amorphous Ga-Zn oxide (Ga:Zn = 2:1), Zn atom (bonded to 5 O; 2.66 Å from the defect) at interstitial H (charge -1; as a hydroxyl; nearest metals Ga at 2.4 Å, Zn at 2.7 Å, Ga at 2.7 Å, Ga at 3.0 Å and Zn at 3.1 Å); r2SCAN meta-GGA (remark: such values missed their lab check; a learned potential made the glass; metals trap two of the electrons); ⁶⁷Zn quadrupole coupling constant (C_Q) -23.3 MHz; asymmetry parameter η of the electric field gradient tensor 0.75
Si(110), with one H on each top Si atom, etch step (*Si)(*SiH)2SiH + H2O2(g) → (*Si)(*SiH)SiH(OH) + *SiH(OH) (H2O2 breaking the Si-Si chain bond), 1.25 nm² cell; HSE06-D3(BJ)//r²SCAN+rVV10 (remark: its k-points omit Γ, so the gap may be too wide); theoretical E_g of the thin slab before reaction, surface states included 2.51 eV; highest occupied level of the slab relative to the vacuum level before reaction -5.55 eV; vacuum-aligned LUMO level of the starting slab -3.04 eV; theoretical thin-slab band gap including surface states after the reaction step and removal of any gaseous product 2.48 eV; vacuum-aligned highest occupied level of the product slab, free of gaseous products -5.53 eV; lowest unoccupied energy level of the slab relative to vacuum after the reaction step and removal of any gaseous product -3.05 eV
amorphous Ta2O5, reaction Ta-O + HCl → Ta-Cl + H-O of one molecule with one Ta-O bond, at one 2.01 Å bond picked for a low transition state, with the attacked Ta bonded to 5 O, and the leaving O to 3 Ta at angles of 100° and 141° to the bond; rev-vdW-DF2 on r²SCAN+rVV10 geometries (remark: the same calculation in r2SCAN+rVV10 missed its lab check on reaction energies; a learned potential made the glass; the search is unsure in glasses with a metal; the attacked bond doesn't fully break); Δ_rE relative to the infinitely separated molecule and glass, negative if exoergic 0.23 eV
the gas-phase ligand exchange MoCp2Cl2 + AlCl3 → MoCpCl3 + AlCpCl2; ωB97M-V//ωB97X-D3(BJ) (remark: not checked against measurements; spin-contaminated); enthalpy of the singlet transition state for step 1 of 2 relative to the separated reactants at 298 K 71.6 kJ/mol
a Si vacancy near the interface of SiO2 on 4H-SiC(1-100), 5.5 Å into the 4H-SiC from interface 1, at a site bonded to 4 C; HISS (remark: one site in one model; the same calculation in HSE06 missed its lab check); defect level (-1/-2) above E_V of 4H-SiC 2.96 eV; defect level (-2/-3) above E_V of 4H-SiC 3.36 eV
bixbyite In2O3 (Ia-3), Zn on In's site next to interstitial H, on the In site with 6 O neighbours at a mean 2.19 Å, net spin 1 μB at charge +1 and 0 μB at charge 0, in a metastable form at charge 0; r2SCAN meta-GGA (remark: from an extrapolated curve; such values missed their lab check); ΔE_rel at q = +1, initial geometry q = 0 0.42 eV; HR factor, q = +1, starting at the q = 0 geometry 9.5
OH-covered a-SiO₂ with 4.1 OH sites per nm², reaction O-H* + O-Nb(OEt)4* → (O)2Nb(OEt)3* + EtOH (later ligand exchange; following O-H* + Nb(OEt)5 → O-Nb(OEt)4* + EtOH; the grafted Nb is bonded to one O and one OH of the surface), simulation cell of area 1.45 nm²; r²SCAN+rVV10 (remark: not checked against measurements; one patch of a glass that a learned potential made); reaction energy ΔE with the products at infinite separation 0.85 eV; reaction energy to the infinitely separated products, at the most favorable site found 0.67 eV; surface reaction energy before desorption of the gaseous product -0.57 eV; energy cost of releasing the product molecule from the surface into the gas phase 1.42 eV
shorted metal-ferroelectric-metal structure of Pca2_1 Hf₀.₅Zr₀.₅O₂(001) with V(111) as top and bottom electrodes, 8 cation planes thick, ordered alloy, bcc V strained to fit the film, abrupt single-domain model, polarization counted from cubic fluorite, planes counted from the interface that the polarization points away from; r²SCAN+rVV10 (remark: not checked against measurements; an electrode reconstructed); out-of-plane polar off-centering of cations relative to anions in cation plane 2 0.30 Å; out-of-plane polar off-centering of cations relative to anions in cation plane 3 0.30 Å; out-of-plane polar off-centering of cations relative to anions in cation plane 4 0.30 Å; out-of-plane polar off-centering of cations relative to anions in cation plane 5 0.30 Å; out-of-plane polar off-centering of cations relative to anions in cation plane 6 0.30 Å; out-of-plane polar off-centering of cations relative to anions in cation plane 7 0.29 Å
a-Ga-Zn-O (cation ratio Ga:Zn = 1:1), O atom (bonded to 2 Ga and 1 Zn; 3.30 Å from the defect) at interstitial H (charge -1; as H on metal; nearest metals Ga at 1.6 Å, Ga at 2.5 Å, Zn at 2.7 Å, Ga at 2.8 Å and Zn at 3.0 Å); LAK on r²SCAN geometries (remark: such values missed their lab check; a learned potential made the glass; usually not the lowest form at this charge; includes a lasting rearrangement of the glass); NQCC C_Q for ¹⁷O 4.25 MHz
reconstructed m-HfO₂(001) with S_O substitutions at 11.4 nm⁻², introduced after reconstruction of the bare surface, recoil ejection of Hf from the surface, kick along the outward normal to Hf, 2 Hf-O and 5 Hf-S bonds to the surface, 1.36 Å below the highest atom, 1.06 nm² cell at 0 K; r²SCAN molecular dynamics (remark: not checked against measurements; it probably has to squeeze past another atom; from the kinematics of one elastic head-on hit from behind, so not a sputtering threshold); He ion energy required to give the threshold recoil in a head-on elastic collision 240 eV; Ne ion energy required to give the threshold recoil in a head-on elastic collision 56.5 eV; Ar ion energy required to give the threshold recoil in a head-on elastic collision 34.5 eV; Kr ion energy required to give the threshold recoil in a head-on elastic collision 23.7 eV; Xe ion energy required to give the threshold recoil in a head-on elastic collision 21.1 eV; electron energy E_e required to produce the threshold recoil in a head-on elastic collision 895 keV
Si–N bond-breaking reaction of Si(NHSiH₃)₂(NH₂)-NHSiH₃ (a cluster representing silicon nitride) with F⁻ and NH₄⁺ in water, associative mechanism, not the lowest pathway located, 3 additional explicit waters, preformed etchant complex at 1 mol/L; LC-ωPBE-D3(BJ)/SMD//B3LYP-D4 (remark: this method missed its lab check; ωB97M-V's Si-N barriers are far below those from measured etch rates); ΔG‡ at 25 °C (maximum rise in G from the reactants or any prior minimum) 53.3 kJ/mol
Ca-site-substituted CaTiO₃ in the perovskite structure (1 Cd per 8 f.u.), stress-free, space group Pm, pseudocubic axes a ≤ b ≤ c; DFT-LDA (remark: the same calculation in r2SCAN+rVV10 missed its lab check; the perovskite cell's tilts and polarity may come from its cation order; the cell is polar, so this may be a frozen ferroelectric's response); frequency of the a-polarised soft phonon 99 cm^-1; soft-mode frequency ω_s in the b direction 106 cm^-1; soft-mode frequency (E ∥ c) 112 cm^-1; relative contribution of the soft mode to the lattice dielectric constant along a 0.12; Δε_soft/ε_ion along b 0.34; relative contribution of the soft mode to the lattice dielectric constant along c 0.23